Calculated properties

electron-attachment-induced fragmentation of vapor-phase PHCl₂ into PHCl⁻ and neutral Cl by r2SCAN-D4//ωB97X-D3(BJ) (remark: not checked against measurements) => thermochemical threshold energy at 0 K 1.98 eV
gas-phase ion-pair formation e⁻ + GeMe3(O2CH) → GeMe3⁺ + O2CH⁻ + e⁻ by r2SCAN-D4//ωB97X-D3(BJ) (remark: not checked against measurements) => thermochemical threshold energy at 0 K 7.37 eV
electron ionization of gaseous AlCl₃(PH₃) with neutral loss of AlCl₃ to leave PH₃⁺ and 2 free electrons by PBE0-D3(BJ)//ωB97X-D3(BJ) (remark: not checked against measurements) => thermochemical threshold energy at 0 K 10.59 eV
the gas-phase dissociative ionization e⁻ + InMe(NHtBu) → In(NHtBu) + CH3⁺ + 2 e⁻ by r2SCAN-D4//ωB97X-D3(BJ) (remark: not checked against measurements) => thermochemical threshold energy at 0 K 10.89 eV
reaction C₂H₅Cl(g) + e⁻ → CH₂Cl(g) + CH₃⁻(g), parent molecule: chloroethane by ωB97M-V//ωB97X-D3(BJ) (remark: not checked against measurements) => thermochemical threshold energy at 0 K 3.73 eV
the gas-phase ion-pair formation e⁻ + SeOF3 → SeF3⁺ + O⁻ + e⁻ by ωB97M-V//ωB97X-D3(BJ) (remark: not checked against measurements) => thermochemical threshold energy at 0 K 9.89 eV
the gas-phase dissociative electron attachment e⁻ + P(OMe)2 → P(OMe)⁻ + OCH3 by ωB97M-V//ωB97X-D3(BJ) (remark: not checked against measurements) => thermochemical threshold energy at 0 K 2.92 eV
gas-phase dissociative electron attachment e⁻ + ZrCpH → ZrCp⁻ + H by r2SCAN-D4//ωB97X-D3(BJ) (remark: not checked against measurements) => thermochemical threshold energy at 0 K 2.41 eV
the gas-phase dissociative electron attachment e⁻ + Rh(acac)(CO) → Rh(acac)⁻ + CO, acac: acetylacetonato by PBE0-D3(BJ)//ωB97X-D3(BJ) (remark: not checked against measurements; a ground state's spin is unsure) => thermochemical threshold energy at 0 K 1.76 eV
gas-phase dipolar dissociation e⁻ + FeCl(CO) → FeCl⁻ + CO⁺ + e⁻ by B2GP-PLYP-D3(BJ)//ωB97X-D3(BJ) (remark: not checked against measurements; spin-contaminated) => thermochemical threshold energy at 0 K 13.84 eV
loss of H⁻ from TaHCl₂ on gas-phase electron attachment to leave neutral TaCl₂ by CCSD(T)//ωB97X-D3(BJ) (remark: not checked against measurements; a ground state's spin is unsure) => thermochemical threshold energy at 0 K 2.33 eV
gas-phase dissociative electron attachment e⁻ + Ir(hfac)(C2H4) → Ir(hfac)⁻ + C2H4, hfac: hexafluoroacetylacetonato by ωB97M-V//ωB97X-D3(BJ) (remark: not checked against measurements; spin-contaminated) => thermochemical threshold energy at 0 K 0.71 eV
the gas-phase ion-pair formation e⁻ + Ru(CO)(PF3) → Ru(CO)⁺ + PF3⁻ + e⁻ by r2SCAN-D4//ωB97X-D3(BJ) (remark: not checked against measurements; a ground state's spin is unsure) => thermochemical threshold energy at 0 K 9.80 eV
gas-phase dissociative electron attachment e⁻ + MoCpCl → MoCl⁻ + Cp by PBE0-D3(BJ)//ωB97X-D3(BJ) (remark: not checked against measurements; a ground state's spin is unsure) => thermochemical threshold energy at 0 K 2.60 eV
e + MoHF₄ → H + MoF₄+ + 2e (dissociative ionization, gas phase) by ωB97M-V//ωB97X-D3(BJ) (remark: not checked against measurements) => thermochemical threshold energy at 0 K 11.30 eV
dipolar dissociation (DD) channel e⁻ + PO₂(OH) → O⁻ + [PO(OH)]⁺ + e⁻ (gas phase) by CCSD(T)//ωB97X-D3(BJ) (remark: not checked against measurements) => thermochemical threshold energy at 0 K 14.50 eV
the gas-phase dissociative ionization e⁻ + SnFCl → SnCl + F⁺ + 2 e⁻ by CCSD(T)//ωB97X-D3(BJ) (remark: not checked against measurements) => thermochemical threshold energy at 0 K 22.44 eV
dipolar dissociation (DD) channel e⁻ + CClBr₂I → I⁻ + [CClBr₂]⁺ + e⁻ (gas phase) by CCSD(T)//ωB97X-D3(BJ) (remark: not checked against measurements) => thermochemical threshold energy at 0 K 6.60 eV
the gas-phase dissociative ionization e⁻ + SbHBr2 → SbBr2⁺ + H + 2 e⁻ by PBE0-D3(BJ)//ωB97X-D3(BJ) (remark: not checked against measurements) => thermochemical threshold energy at 0 K 10.57 eV
the gas-phase dissociative ionization e⁻ + HOCH2CH2OH → CH2CH2OH⁺ (rearranged) + OH + 2 e⁻, parent molecule: ethylene glycol by PBE0-D3(BJ)//ωB97X-D3(BJ) => thermochemical threshold energy at 0 K 10.33 eV
gas-phase dissociative electron attachment e⁻ + InMe2(OMe) → InMe2 + OCH3⁻ by ωB97M-V//ωB97X-D3(BJ) (remark: not checked against measurements) => thermochemical threshold energy at 0 K 1.89 eV
gas-phase dissociative ionization e⁻ + Hf(NMe2)3(NEtMe) → Hf(NMe2)3 + NEtMe⁺ (rearranged) + 2 e⁻ by B2GP-PLYP-D3(BJ)//ωB97X-D3(BJ) (remark: not checked against measurements) => thermochemical threshold energy at 0 K 9.38 eV
dipolar dissociation (DD) channel e⁻ + NHBr₂ → H⁻ + [NBr₂]⁺ + e⁻ (gas phase) by r2SCAN-D4//ωB97X-D3(BJ) (remark: not checked against measurements) => thermochemical threshold energy at 0 K 12.09 eV
the gas-phase dissociative electron attachment e⁻ + Si(iPr)3 → Si(iPr)2⁻ + iPr by PBE0-D3(BJ)//ωB97X-D3(BJ) (remark: not checked against measurements) => thermochemical threshold energy at 0 K 1.62 eV